DFT results

| Formula | Space group | Case | Method | Volume [Å³/atom] |
|---|---|---|---|---|
| ordered Sn0.5Ge0.5Se | #166 | +3% uniaxial strain along [11-20] | PBEsol | 24.1 |